Simulation summary

Task: estimate the r2SCAN+rVV10 result for a MnPt(110)/V₂MoO₈(010) junction.
Answer: shortest film–substrate distance 1.95 Å and interface dipole -1.44 eV

Task: estimate the r2SCAN+rVV10 result for Im-3m K(100) on Pmc21 InGaN2(010) [wurtzite (10-10)].
Answer: shortest film–substrate distance 2.69 Å and interface dipole -2.15 eV

Q: What does r2SCAN+rVV10 with HSE06 band edges give for BiTaO₄(010) covered by RbAgO(101)?
A: The valence-band offset (RbAgO minus BiTaO₄) is 2.26 eV and the conduction-band offset (RbAgO minus BiTaO₄) is 0.927 eV.

Task: estimate the r2SCAN+rVV10 result for Fm-3m Pt(111) on P3121 AlPO4(0001).
Answer: shortest film–substrate distance 2.10 Å

Q: What does r2SCAN+rVV10 with HSE06 band edges give for Si(100) covered by BaMoO₄(112), fit 3?
A: The valence-band offset (BaMoO₄ minus Si) is -4.64 eV and the conduction-band offset (BaMoO₄ minus Si) is -0.232 eV.

Q: What does r2SCAN+rVV10 with HSE06 band edges give for HfS₃(001) covered by Cs₂PtCl₆(110)?
A: The valence-band offset (Cs₂PtCl₆ minus HfS₃) is -1.17 eV and the conduction-band offset (Cs₂PtCl₆ minus HfS₃) is 0.0510 eV.

Task: estimate the r2SCAN result for Nb3GaC [Pm-3m].
Answer: ρ_calc 7.63 g/cm3, energy relative to competing phases 376 meV/atom, cohesive energy 6.16 eV/atom and DOS at EF 0.96 per eV per atom

Q: What does r2SCAN+rVV10 give for Fm-3m TaN(100) on P42/nmc HfO2(001)?
A: The shortest film–substrate distance is 2.07 Å and the interface dipole is -1.10 eV.